Computed values

Calculations on an O vacancy holding one H in amorphous InGaZnO4 of low density (5.24 g/cm³) (mean over sites) with HSE06 (relaxed in HSE06) + transition-state theory with r2SCAN prefactors (remark: a learned potential made the glass; not checked against measurements) yield a log10 of the lowest-barrier hop's rate per second (charge +1, from H on metal to a hydroxyl, at 100 °C) of -3.0 and a log10 of the lowest-barrier hop's rate per second (charge +1, from H on metal to a hydroxyl, at 250 °C) of 1.6.

With HSE06 on r2SCAN geometries, we obtain for an O atom (neighbours Zn at 1.95 Å (which has 3 O), Zn at 1.98 Å (4 O), Zn at 2.10 Å (3 O), In at 2.22 Å (6 O), Zn at 2.41 Å (4 O); 2.23 Å from the defect) at an O vacancy with one H 3.7 Å away (charge -1; as H on metal; the missing O was bonded to 4 Zn; the metals nearest to the vacant site are Zn at 1.3 Å, Zn at 1.7 Å, Zn at 1.7 Å, Zn at 2.8 Å and In at 3.3 Å) in amorphous In-Zn oxide (In:Zn = 1:3) (remark: such values missed their lab check; a learned potential made the glass; it may ionize in a larger cell; metals trap two of the electrons, and in HSE06 such forms are almost never as stable as charge +1; includes a lasting rearrangement of the glass; the sign means little, as η is near 1) a quadrupole coupling C_Q of ¹⁷O of -1.94 MHz and a field-gradient asymmetry η of 0.91.

Calculations on [Bi(SO4)(OH)(H2O)6]⁰(aq) (square antiprismatic, singlet, ligand bound by 1 sulfuryl O; ligand, in any protonation state: sulfate) with B3LYP-D4/C-PCM with 12 explicit outer waters yield a mean bond length from Bi to the ligand's sulfuryl O of 2.440 Å, a mean bond length from Bi to hydroxide of 2.248 Å, a mean bond length from Bi to water of 2.621 Å, a number of hydrogen bonds donated to the outer waters of 9 and a number of hydrogen bonds accepted from the outer waters of 9.

With HSE06, we obtain for substitutional nitrogen (N_O) with additional fluorine near the a-HfO2/a-In2O3 heterointerface (5.5 Å deep in a-In2O3, measured from interface 1) (remark: one site in one model; includes a wider rearrangement of the stack; an unsure charge correction; its depth differs with its charge; not checked against measurements) a binding energy (positive if bound) relative to a free F atom (charge +6 before and after) of 4.16 eV, a binding energy (positive if bound) relative to a free F atom (Fermi level at the VBM of amorphous In2O3) of 2.17 eV and a binding energy (positive if bound) relative to a free F atom (Fermi level at mid-gap of amorphous In2O3) of 3.19 eV.

Calculations on a pair of substitutional iridium (replacing copper) and interstitial oxygen atoms in Cu [Fm-3m] (2.08 Å pair in a 108-site cell, 4 host atoms common to both first shells, O–Cu coordination number 5) with PBEsol on rescaled r2SCAN geometries (remark: not checked against measurements) yield a binding energy (positive if they attract) of -0.460 eV.

Calculations on the O(As)–N(As) center in zincblende GaAs (charge 0, spin 1/2, about Cs symmetry, nucleus: As with 4 Ga at 2.45 to 2.46 Å, 6.28 Å from the atom with the most spin, mean of 2 alike) with r2SCAN on HSE06 geometries (remark: this charge is never the stable one; the isotropic part lacks core polarization; in a test radical the isotropic part was over 25% off the all-electron value) yield an isotropic ⁷⁵As hyperfine coupling a of 39.9 MHz and an axial ⁷⁵As hyperfine coupling b (A∥ = a + 2b) of 5.54 MHz.

Calculations on the transition state of the gas-phase protolysis Ti(N(CH3)2)2Cl2 + HI → Ti(N(CH3)2)Cl2I + HN(CH3)2 (via the spin-singlet route) with ωB97X-D3(BJ) yield a magnitude of the imaginary frequency of 387 cm-1 and a total Hirshfeld charge on the first reactant's atoms of 0.18 e.

With r²SCAN, we obtain for diffusion of the pair of substitutional Mg and a vacancy on Al sites along the Σ5 (310)[001] symmetric tilt grain boundary in θ-CuAl2 (remark: not checked against measurements) a migration barrier (along [001]) of 1.33 eV, a migration barrier (along [1-30]) of 2.12 eV, a migration barrier in the easiest direction minus the bulk's of 0.30 eV and a migration barrier in the easiest direction minus the bulk's, plus the segregation energy of -0.41 eV.